Computed values

At the rev-vdW-DF2 level, the band of the Si-O stretch of OH bonded to Si (mixed with the motion of the slab's own bonds; 4 modes per cell) at the reacting site before the step O-H* + SiMe2(NMe2)2 → O-SiMe(NMe2)2* + CH4 on amorphous SiO₂ slab bearing 4.1 OH per square nanometer of surface (cell area 1.5 nm²) (remark: not checked against measurements; one small patch, and a learned potential made the glass) shows a surface-normal component of the infrared intensity per cell of 250 km/mol. At the r2SCAN+rVV10 level, the band of the rock of GeH3 bonded to Ge (2 modes per cell) at the reacting site after the step GeH4(g) → GeH3* + H* (at neighbouring atoms of two dimers in one row (bare Ge and bare Ge)) on silicon (001) (clean, 2x1 reconstruction) (cell area 2.4 nm²) (remark: not checked against measurements; this method's intensities are noisy on Si and Ge, and weak ones by twofold or more; the product may have lower forms) shows a surface-normal component of the infrared intensity per cell of 0.1 km/mol.